DFT results

LDA+U predicts that V2NbTaO10 (space group Amm2) (+2% biaxial strain in the (001) plane) (remark: doubtful) has a directionally averaged hole effective mass (harmonic mean) of 2.619 m₀.
PBEsol predicts that Cd3Hg3Zn2Se8 (space group Cmm2) (+2.4% biaxial strain in the (001) plane, other dimensions held) (remark: without LO-TO splitting) has a top zone-centre optical mode of 192 cm⁻¹.
PBEsol predicts that TiW3 (space group R-3m) has a density of electronic states g(E) within roughly 0.2 eV on either side of the Fermi level of 0.852 states/eV per atom, a ⟨vF⟩ of 4.894 10⁵ m/s, an intraband plasma frequency ωp (E ∥ ab) of 6.484 eV, an orientation-averaged ρλ product of 6.549 10⁻¹⁶ Ω m², a (ρλ)_ab of 7.273 10⁻¹⁶ Ω m² and a ρ0 × λ (∥ c) of 5.463 10⁻¹⁶ Ω m².
PBE+D3(BJ) gives Hg2AsBr (space group R-3m) a formation energy per atom of -0.11 eV per atom.
LDA gives rhombohedral LaAlO3 (space group R-3c) (+0.8% uniaxial strain along [1-100]) (remark: without LO-TO splitting) a top zone-centre optical mode of 773 cm⁻¹.
LDA gives GeScSbTe4 (space group R3m) (+0.8% biaxial strain in the (0001) plane) a volume per atom of 28.8 A^3/atom.
PBEsol gives ordered Sn0.25Si0.75 (space group R-3m) (on the lattice of GeSi3) a density of electronic states g(E) within roughly 0.2 eV on either side of the Fermi level of 0.430 states/eV per atom and a ⟨vF⟩ of 9.226 10⁵ m/s.
MACE-MPA-0 (machine-learned potential) predicts that CuHgO2 (space group P3m1) has a softest optical mode frequency at q = 0 (negative if unstable) of 12.31 cm⁻¹.